First-principles data

1. gas-phase dissociative electron attachment e⁻ + IrCp(SMe2) → Ir(SMe2)⁻ + Cp: B2GP-PLYP-D3(BJ)//ωB97X-D3(BJ) (remark: not checked against measurements; a ground state's spin is unsure) thermochemical threshold energy at 0 K 3.33 eV
2. oxygen vacancy in amorphous In–Ga–Zn–O (In:Ga:Zn = 2:1:2), number of atoms: 161, sample index: 7: HISS + transition-state theory with r2SCAN prefactors (remark: a learned potential made the glass; not checked against measurements; the highest saddle's energy is only estimated) log10 of the defect's diffusivity in cm²/s (at 100 °C, Fermi level at the conduction band minimum, with trapping at charge 0) -24.4, log10 of the defect's diffusivity in cm²/s (at 200 °C, Fermi level at the conduction band minimum, with trapping at charge 0) -19.2, log10 of the defect's diffusivity in cm²/s (at 300 °C, Fermi level at the conduction band minimum, with trapping at charge 0) -15.8, log10 of the defect's diffusivity in cm²/s (at 400 °C, Fermi level at the conduction band minimum, with trapping at charge 0) -13.4
3. SiF2 adsorbate on NiSi2(111), Si-terminated: optB88-vdW//rev-vdW-DF2 (remark: the same calculation in rev-vdW-DF2 missed its lab check) adsorption energy (negative if bound) -1.45 eV, formation energy (against HF(g), SiH4(g) and H2(g)) -2.64 eV
4. aqueous reaction of water with the GeS2 model cluster GeH2(OH)-SGeH3 that breaks the Ge–S bond, 3 additional explicit water molecules, pure water, associative mechanism: ωB97M-V/C-PCM//B3LYP-D4 (remark: this method missed its lab check; rough, as its top isn't a saddle) Gibbs energy barrier at 25 °C (largest rise from the reactants or any minimum reached first) 98.8 kJ/mol, log10 of the Eyring rate per bond in s⁻¹ (25 °C, in pure water) -4.5
5. AlMe3 adsorbed on GaAs(100)-(2×2), ending in As dimers with one H each, 0.78 intact molecules per nm²: HSE06-D3//r2SCAN+rVV10 (remark: not checked against measurements; counts from the monomer, though the vapour can be largely dimers) adsorption energy (negative if bound) -1.10 eV
6. amorphous SiO2 surface bearing 4.1 OH groups per nm², reaction [C5H15N2Si]* + Ru(tmm)(CO)3 → [C5H15N2Si]Ru(tmm)(CO)2* + CO (Ru(tmm)(CO)3 = tricarbonyl(trimethylenemethane)ruthenium) at a full inhibitor layer of tris(dimethylamino)(methyl)silane (bound by SiMe(NMe2)3 + H* → SiC5H15N2* + C2H7N; 1.4 per nm²), 1.45 nm² of surface per supercell: rev-vdW-DF2//r2SCAN+rVV10 (remark: not checked against measurements; an unconfirmed saddle; one patch of a glass that a learned potential made; the slab has a lower form) transition-state energy (relative to the separated reactants) 1.47 eV, activation barrier (from the adsorbed state) 2.07 eV
7. gas-phase fragmentation reaction [MnCl(CO)4]⁺ → [CO]⁺ + MnCl(CO)3: ωB97M-V//ωB97X-D3(BJ) (remark: not checked against measurements; far from the other functionals) dissociation energy at 0 K 7.82 eV
8. unmodified molybdenum (110), ordered monolayer of the carboxylic acid C3H6O2 (R-COOH → RCOO* + ½ H2, R = ethyl), Γ = 4.09 molecules nm⁻², 2/cell: r2SCAN+rVV10 on rev-vdW-DF2 geometries (remark: not checked against measurements; a carboxylate has bent over, and binds through its carbon too) reaction energy per molecule (from the uncoated surface and the gas, negative if favourable) -2.51 eV